DFT results

trigonal I6 Mg2 Mn1 [P-31m] by rVV10 → lowest optical phonon at the zone centre (negative if imaginary) 55.20 cm⁻¹